DFT results

| Formula | Case | Method | Remark | Result |
|---|---|---|---|---|
| β-Ga₂O₃ | point defect Cl_{O}, charge +1, at a 3-fold site of O, Cs symmetry | r2SCAN | - | shortest Cl–Ga bond length at the defect 2.280 angstrom; net μ_spin 0 μ_B |
| clean (110) surface of In₀.₅Ga₀.₅As | Cl atom (bonded to Ga of the surface) of reacted SiH2Cl2 (split into ClH2Si (on As) and Cl (on Ga)), coverage 0.69 per nm² | r²SCAN+rVV10 | the alloy is an ordered stand-in; other products may be lower | distance from adsorbate Cl to the bonded surface Ga atom 2.20 angstrom; z coordinate relative to the highest non-hydrogen atom of the slab without adsorbate 1.4 angstrom |
| Ru(0001) slab with an ordered (2×2) overlayer of O adatoms in threefold hcp positions (¼ monolayer) | Cl atom (bonded to Ga; one of 2 alike) of intact adsorbed GaCl3, coverage 0.99 per nm² | r²SCAN+rVV10 | at best metastable, as a reacted form is lower | Cl–Ga bond length 2.12 angstrom; z coordinate relative to the highest non-hydrogen atom of the slab without adsorbate 2.8 angstrom |